Crystal  Space group  System  Theory  Remark  Result
amorphous-phase InGaZnO4  -  O atom (bonded to 2 In and 1 Ga at 1.82 to 2.16 Å), melt-quench model no. 2, without defects  LAK on r2SCAN geometries  such values missed their lab check; a learned potential made the glass  ¹⁷O QCC (C_Q) 3.33 MHz
hydroxylated (101) face of α-cristobalite SiO2 with 4.9 OH nm⁻² present as single silanols  -  band of the O-H stretch of hydrogen-bonded OH bonded to Si (the lower in wavenumber of 2 such; one mode per cell) at the reacting site after the step O-H* + SiPh(OMe)3 → O-SiPh(OMe)2* + MeOH, cell covering 1.6 square nanometres  r2SCAN+rVV10  not checked against measurements; the product may have lower forms  IR band intensity per simulation cell (electric field along the surface normal) 250 km/mol
COH* dissociation into OH* and C* on Rh(111)  -  -  harmonic transition-state theory on rev-vdW-DF2  this method missed its lab check on barriers  log10(k1/s⁻¹), forward step, T = 200 °C -5.3; log10(k1/s⁻¹), forward step, T = 300 °C -2.2; log10(k1/s⁻¹), forward step, T = 400 °C 0.0; lg(k_rev/s⁻¹) at 300 °C, site-normalised, unit coverages 2.8
O atom elimination from CoOF2 upon gas-phase electron capture to leave the CoF2⁻ anion  -  -  ωB97M-V//ωB97X-D3(BJ)  not checked against measurements; unsure, as CCSD(T) disagrees  thermodynamic threshold (T = 0 K) -0.53 eV
beta-Si3N4  No. 176  complex of a vacancy on the nitrogen sublattice and carbon on the silicon site, charge -2, spin 1/2, on the N site with 3 Si at a mean 1.74 Å, about C1 symmetry, nucleus: Si with 4 N at 1.73 to 1.76 Å, 2.9 Å from the atom with the most spin  HSE06  -  integrated spin magnetization in the atom's Voronoi volume 0.016 electrons; integrated s spin density inside the atomic PAW sphere 0.002 electrons; site-projected net spin of p character (PAW sphere) 0.005 electrons; d-projected spin magnetization within the atom's PAW sphere 0.003 electrons
pristine Ru(0001)  -  bis(ethylcyclopentadienyl)ruthenium adsorbed on a full inhibitor layer of trimethylamine (bound by NMe3 → C3H8N* + ½ H2; 3.2 per nm²), cell footprint 1.57 nm²  r2SCAN+rVV10  -  shortest H···H distance between the molecule and an inhibitor 2.04 Å; vertical distance of the precursor's Ru above the undisturbed layer's highest heavy atom 3.0 Å; net Bader charge of the adsorbed molecule -0.03 e
hydroxylated monoclinic HfO2 (001) facet with 7.6 μ-OH groups per nm²  -  C atom (in C2H3O2; bonded to 3 H and C) of reacted acetic acid (split into C2H3O2 (on Hf) and H (on O)), 0.95 nm⁻² coverage  r2SCAN ΔSCF on r2SCAN+rVV10 geometries  its lab check passed, but had no case like this; other products may be lower  C 1s BE (vs. E_vac of the adsorbate-free surface, one-point calibration to experiment) 290.17 eV
unsupported 6-cation-layer (001) slab cleaved from ferroelectric o-Hf0.5Zr0.5O2 (Pca21)  -  polar axis: c, cation order: alternating Hf/Zr planes, HF uptake per face: 1 per 26 Å² cell, face labels: by as-cut polarization  r2SCAN on r2SCAN+rVV10 geometries  not checked against measurements; the film left that phase as it relaxed, and what it became depends on the search  surface excess energy per unit area relative to the parent crystal and gaseous HF at 0 K, averaged over both sides 0.446 J/m²; energy with respect to the bulk monoclinic (P21/c) phase and isolated HF at 0 K 177.9 meV per cation
bare Mo(110) surface  -  Ga atom (bonded to 3 C, and to 3 Mo of the surface) of intact adsorbed GaMe3, 0.89 nm⁻² coverage  r2SCAN on r2SCAN+rVV10 geometries  at best metastable, as a reacted form is lower  ground-state Bader charge of Ga 0.84 e; Ga Bader charge (core-hole state, incl. hole charge) 0.88 e; number of electrons gained by the adsorbate on core-hole formation from Bader analysis, which overestimates the charge transfer 0.81
gas-phase reaction Si(NMe2)3(NEtMe) → Si(NMe2)3 + NEtMe  -  -  ωB97M-V//PBE0-D3(BJ)  not checked against measurements  reaction enthalpy for bond cleavage at 298 K 422.9 kJ mol⁻¹; ΔG (298 K, 1 bar) 355 kJ mol⁻¹; ΔG (500 K, 1 bar) 309 kJ mol⁻¹; ΔG (700 K, 1 bar) 264 kJ mol⁻¹
wurtzite AlN with Mg on 16.7% of the cation sites and Hf on 16.7% of the cation sites  -  (0001) film at -2% biaxial strain, one quasi-random Al32Mg8Hf8N48 cell  LDA  the same calculation in HSE06 missed its lab check  computed band gap Eg (counting any defect levels) 2.19 eV
polar orthorhombic (Pca21) Hf0.5Zr0.5O2 with Ti on 9.38% of the cation sites  -  stress-free, one quasi-random Zr15Hf14Ti3O64 cell, single domain, axis 1 the long one and 3 along the polarization as counted from fluorite  r2SCAN+rVV10  not checked against measurements  33 component of the piezoelectric strain tensor d -4.1 pm/V; 31 component of the piezoelectric strain tensor d -11.6 pm/V; 32 component of the piezoelectric strain tensor d -3.2 pm/V; 15 component of the piezoelectric strain tensor d -7.0 pm/V; 24 component of the piezoelectric strain tensor d 5.9 pm/V; effective d33,f of a film clamped by its substrate, along c -6.80 pm/V
bare (001) face of TiSi2 in the C54 structure (Strukturbericht notation)  -  MoO2Cl2 adsorbed on a full inhibitor layer of aniline (bound by aniline → C6H6N* + H*; 4.5 per nm²), less one molecule per cell,, supercell area 1.57 nm², p_gas = 10 Pa  transition-state theory on r2SCAN+rVV10  not checked against measurements; the slab has a lower form; with estimated vibrations  lg θeq for molecular adsorption at 400 °C, with no reactions considered -7.5
clean Si(100)-p(2×2) surface with asymmetric dimers  -  F atom (bonded to C; one of 6 alike) of intact adsorbed hexafluorobutadiene, 0.85 nm⁻² coverage  r2SCAN on r2SCAN+rVV10 geometries  -  ground-state Bader charge of F -0.66 e; F Bader charge (core-hole state, incl. hole charge) 0.05 e; number of electrons gained by the adsorbate on core-hole formation from Bader analysis, which overestimates the charge transfer 0.38; range of initial-state F 1s core-level shifts among like atoms (max − min) 0.27 eV
alpha-Al2O3  R-3c  Ga on Al's site, net spin 0 μB at charge 0 and 1 μB at charge -1  HSE06  one charge is never the lowest (negative U); such energies were too low in their lab check  vertical absorption energy for exciting an electron from the defect at charge -1 to the conduction band 2.33 eV; photon energy of vertical emission on hole capture at charge -1, if radiative 5.79 eV
gaseous RhF6  -  name: rhodium hexafluoride  binary-encounter-Bethe (BEB) theory on Hartree-Fock orbitals with an ωB97M-V threshold  not checked against measurements; its ionization threshold is unsure; Hartree-Fock's electronic state may differ from DFT's  Maxwellian-averaged ionization rate coefficient at an electron temperature of 2 eV 1.2e-17 m³/s; Maxwellian-averaged ionization rate coefficient at an electron temperature of 3 eV 2.2e-16 m³/s; Maxwellian-averaged ionization rate coefficient at an electron temperature of 5 eV 3e-15 m³/s; Maxwellian-averaged ionization rate coefficient at an electron temperature of 10 eV 2.9e-14 m³/s
TiO2 (anatase, 8 f.u.) with Ti partially replaced by 1 Dy and 1 Ta  -  energetically most favorable arrangement found, no external stress, Cm space group, axes of the anatase parent cell with a ≤ b  LDA  the same calculation in PBEsol on the r2SCAN+rVV10 structure missed its lab check  a-axis high-frequency permittivity ε∞ 6.23; high-frequency dielectric constant along b 6.09; optical dielectric constant along the c axis 5.50
Ni1 Si2  No. 225  free-standing 3.05 nm thick (110) film, conduction along [1-10] at 300 K, 16 atomic planes thick  PBEsol on rescaled r2SCAN geometries  not checked against measurements  width-normalized ballistic conductance at ΔEF = -0.2 eV 16.5 G₀/nm; width-normalized ballistic conductance at ΔEF = -0.1 eV 17.0 G₀/nm; width-normalized ballistic conductance at ΔEF = +0.1 eV 18.0 G₀/nm; width-normalized ballistic conductance at ΔEF = +0.2 eV 21.6 G₀/nm
reaction Zn(C2H5)(dmap)* → Zn(dmap)* + C2H5* on Cu(111)  -  dmap: 1-dimethylamino-2-propoxide  optB88-vdW//rev-vdW-DF2  this method puts whole depositions too far uphill  reaction energy relative to isolated adsorbed species, without coadsorbate interactions 0.13 eV
Cd1 Te1  No. 216  shifted antiphase boundary on (110), after a lateral shift from the ideal structure  r2SCAN  not checked against measurements  planar fault energy 261 mJ/m²
free-standing wurtzite (P6_3mc) GaN(10-10) slab with 5 cation layers  -  unpassivated  LDA on r2SCAN+rVV10 geometries  not checked against measurements  γ_surf (mean of both faces) 1.92 J/m²; relative energy (bulk P63mc wurtzite taken as zero) 395.0 meV per cation; abs. face-to-face vacuum-level offset 0.00 eV
Cl + Cr system (two neutral atoms in free space)  -  lowest-energy spin-unrestricted solution found  scalar-relativistic r2SCAN  -  expectation value of S² at a separation of 1.8 Å 8.77; expectation value of S² at a separation of 2 Å 8.77
thermal atomic layer deposition of MoSi2 from Mo(CO)6 followed by SiH4 on the Si-terminated (112) surface of tetragonal MoSi2  -  doses: 10 Pa for 2 s then 100 Pa for 10 s, with 5 s purges  a mean-field microkinetic model on r2SCAN+rVV10//rev-vdW-DF2 (worse than guessing on published processes)  this model missed its lab check; the model has no sink for the precursor's carbon, so any that stays limits growth; saturation is unsure, as dense layers rebuild the surface; no growth of MoSi2; that may be false, as this functional puts deposition too far uphill  net Mo deposition per ALD cycle at 100 °C 0.00 atoms/nm²; net Si deposition per ALD cycle at 100 °C 0.00 atoms/nm²; net Mo deposition per ALD cycle at 200 °C 0.00 atoms/nm²; net Si deposition per ALD cycle at 200 °C 0.00 atoms/nm²; net Mo deposition per ALD cycle at 300 °C 0.00 atoms/nm²; net Si deposition per ALD cycle at 300 °C 0.0093 atoms/nm²
anatase TiO2 with 2 Al for Ti and 1 O vacancy in 8 formula units  -  lowest arrangement found, (101) film at +2% biaxial strain, space group P-1, the ideal anatase cell's axes  r2SCAN+rVV10  not checked against measurements; for one orientation of the dopants  lattice constant a 3.350 Å; b-axis lattice constant 3.695 Å; lattice parameter c 10.454 Å; V/Z 31.42 Å^3; maximum deviation of the cell angles from 90° 12.7 °